Si0.75Ge0.25(001)/SiO2 heterostructure with the Si0.75Ge0.25 epitaxially strained to Si, interstitial H (charge +1; 1.0 Å into the Si0.75Ge0.25 from the interface; nearest its centre are H at 0.0 Å, Si at 1.6 Å and Si at 1.6 Å) in a stack
functional: PBEsol on HSE06 geometries
remark: atoms' shifts narrowly missed their lab check; one small model of the interface; the alloy is an ordered stand-in
initial-state Si 2p binding-energy shift caused by the defect (one atom 3.3 Å from the defect's centre, the lower in value of 2 sorts there): 0.40 eV
initial-state Si 2p binding-energy shift caused by the defect (one atom 3.3 Å from the defect's centre, the higher in value of 2 sorts there): 0.49 eV
initial-state O 1s binding-energy shift caused by the defect (one atom 3.3 Å from the defect's centre): 0.40 eV
initial-state O 1s binding-energy shift caused by the defect (one atom 3.5 Å from the defect's centre): 0.37 eV
initial-state O 1s binding-energy shift caused by the defect (mean over 2 atoms 3.8 Å from the defect's centre): 0.38 eV
initial-state Si 2p binding-energy shift caused by the defect (one atom 3.9 Å from the defect's centre): 0.45 eV

bare Ir(111), C atom (bonded to 3 H and C; C-C 1.51 Å) of intact adsorbed acetylacetone (enol), coverage 0.98 per nm²
functional: r2SCAN on r2SCAN+rVV10 geometries
Bader charge of C (ground state): 0.00 e
Bader charge of C (with the core hole, counting its charge): -1.11 e
adsorbate's gain of Bader electrons with the core hole (which overstates the charge transfer): 0.60

diamond cubic silicon, Ge–vacancy pair (GeSi–VSi), charge -1, spin 3/2, about C3v symmetry, nucleus: Si with 4 Si at 2.36 to 2.37 Å, 2.37 Å from the atom with the most spin, mean of 3 alike
functional: HSE06
remark: the ground state is unsure; rough, as it's sensitive to the k-mesh; the isotropic part lacks core polarization
principal ²⁹Si hyperfine value (smallest in size): -3.37 MHz
principal ²⁹Si hyperfine value (middle in size): -3.93 MHz
principal ²⁹Si hyperfine value (largest in size): -7.92 MHz

PtSi (Pnma), jump of one host Si atom into a neighboring Si vacancy, 3.56 Å jump with fractional vector 0.14, -0.5, -0.5
functional: r2SCAN + a wind-force scattering model
remark: this method missed its lab check; the crystal distorts easily, so it may depend on the cell; its sign is often wrong in transition metals
electron-wind coefficient K, the wind's effective charge times the resistivity (negative if pushed along the electron flow) (current along the jump): -58 μΩ cm